Computed values

[DFT (r2SCAN)] InMnAgTe3 [P1], biaxially strained by +3% in the (100) plane, cell otherwise fixed: highest Γ-point phonon frequency of the simulation cell = 176.5 cm⁻¹, maximum local spin moment = 4.534 μ_B, E(ε) − E(0) = 15.68 meV atom⁻¹, average in-plane normal stress (+ tensile, − compressive) = 2.362 GPa
[r2SCAN+rVV10] cadmium carbodiimide (CdCN2) [P2_1/c], at the lattice parameters of HgCN2: highest Γ-point phonon frequency of the simulation cell = 1985 cm⁻¹
[PET-OMat-S+D3(BJ) (machine-learned potential)] AuCsBr2 [C2/m]: highest Γ-point phonon frequency of the simulation cell = 243.4 cm⁻¹
[MACE-MPA-0 (machine-learned potential)] Sn2Sr2AsP [Pm]: highest Γ-point phonon frequency of the simulation cell = 177.6 cm⁻¹, mixing enthalpy with respect to Cmcm SrSnAs and Cmcm SrSnP = 23.74 meV atom⁻¹
[DFT (PBEsol)] caesium niobate (CsNbO3) [R3m]: highest Γ-point phonon frequency of the simulation cell = 809.7 cm⁻¹
[DFT (PBEsol)] MgInBr3 [Pm-3m]: highest Γ-point phonon frequency of the simulation cell = 266.2 cm⁻¹
[N12-SX] VCsN2 [Fd-3m]: highest Γ-point phonon frequency of the simulation cell = 1073 cm⁻¹
[DFT (PBEsol)] LiNa2O3 [Cm]: highest Γ-point phonon frequency of the simulation cell = 881.3 cm⁻¹
[DFT (PBEsol)] ZnIn2SiTe4 [I-42m]: highest Γ-point phonon frequency of the simulation cell = 327.6 cm⁻¹
[DFT (r2SCAN)] RbP3 [I4/mcm]: highest Γ-point phonon frequency of the simulation cell = 821.6 cm⁻¹
[SG4] lead disulfide (PbS2) [Pnnm]: highest Γ-point phonon frequency of the simulation cell = 491.4 cm⁻¹
[MACE-MPA-0 (machine-learned potential)] AlTiCe2O6 [R-3]: highest Γ-point phonon frequency of the simulation cell = 705.3 cm⁻¹
[PET-OMat-S (machine-learned potential)] Nb2CdMgS7 [C2]: highest Γ-point phonon frequency of the simulation cell = 424.9 cm⁻¹
[PET-MAD-S 1.6 (machine-learned potential)] LiScPt [P21/m]: highest Γ-point phonon frequency of the simulation cell = 492.3 cm⁻¹
[DFT (r2SCAN)] Ga5N3O3 [Pmm2]: highest Γ-point phonon frequency of the simulation cell = 859.8 cm⁻¹
[hybrid DFT (HSE06)] ZnMg3Te4 [Pmm2]: highest Γ-point phonon frequency of the simulation cell = 279.4 cm⁻¹
[DFT (r2SCAN)] cesium hexachlororuthenate (Cs2RuCl6) [Fm-3m] (remark: doubtful: the run may have ended in a false, metastable or unconverged electronic or spin state): highest Γ-point phonon frequency of the simulation cell = 358.7 cm⁻¹
[MACE-MPA-0+D3(BJ) (machine-learned potential)] GaYO2S [P4mm]: highest Γ-point phonon frequency of the simulation cell = 649.2 cm⁻¹
[DFT (r2SCAN)] W3MoO12 [Cm]: highest Γ-point phonon frequency of the simulation cell = 1048 cm⁻¹
[DFT-LDA] Ca6Se3S2 [C2/m]: highest Γ-point phonon frequency of the simulation cell = 266.5 cm⁻¹
[r2SCAN+D3(BJ)] TaNbF8 [Cmmm]: highest Γ-point phonon frequency of the simulation cell = 658.6 cm⁻¹, mixing enthalpy with respect to I4/mmm NbF4 and I4/mmm TaF4 = -25.20 meV atom⁻¹
[DFT (PBEsol)] CdGeAsP [I2_12_12_1]: highest Γ-point phonon frequency of the simulation cell = 351.5 cm⁻¹, mixing enthalpy with respect to I-42d CdGeP2 and I-42d CdGeAs2 = 5.722 meV atom⁻¹
[r2SCAN+D3(BJ)-ATM] CsIS2O [Cm]: highest Γ-point phonon frequency of the simulation cell = 753.6 cm⁻¹
[hybrid DFT (HSE06)] ZnAg2GeS4 [Pc]: highest Γ-point phonon frequency of the simulation cell = 395.5 cm⁻¹
[DFT (r2SCAN)] GaInGe2O7 [Imma]: highest Γ-point phonon frequency of the simulation cell = 885.3 cm⁻¹
[hybrid DFT (HSE06)] PbZn3TeS3 [Pm]: highest Γ-point phonon frequency of the simulation cell = 311.2 cm⁻¹
[DFT (PBEsol)] scheelite-type YVO4 [I41/a]: highest Γ-point phonon frequency of the simulation cell = 830.6 cm⁻¹
[MACE-MPA-0 (machine-learned potential)] PdCo [P4/mmm]: highest Γ-point phonon frequency of the simulation cell = 231.1 cm⁻¹
[HSE06+D3] Te4As3PCl4 [P3m1]: highest Γ-point phonon frequency of the simulation cell = 306.3 cm⁻¹, mixing enthalpy with respect to P3m1 TeAsCl and P3m1 TePCl = -3.718 meV atom⁻¹
[DFT (r2SCAN)] RbKNa2S2 [P4mm]: highest Γ-point phonon frequency of the simulation cell = 238.4 cm⁻¹, mixing enthalpy with respect to P4/nmm KNaS and P4/nmm RbNaS = 4.146 meV atom⁻¹
[SevenNet-0 (machine-learned potential)] LuYKF7 [Amm2]: highest Γ-point phonon frequency of the simulation cell = 512.2 cm⁻¹
[hybrid DFT (HSE06)] Bi2O2S [Fmmm]: highest Γ-point phonon frequency of the simulation cell = 517.1 cm⁻¹